Calculated properties

formula, symmetry, case, method, result, measured
Tl3AsSe3, R3m, -, HSE, calculated smallest direct gap 0.837 eV, band gap 1.3 eV
Zn7S3Te4, "Imm2, #44", sheared by +1.5% between the [001] and [100] axes, HSE, frequency of the lowest Γ-point optical mode (negative values denote imaginary frequencies) 37.93 cm-1, -
PdNi2AuSn2, Cmmm, -, r²SCAN, cell volume per atom 17.7 Å³/atom, -
MgHfZrAg, "P4mm, #99", -, DFT-LDA, calculated band gap E_g 0.00 eV, -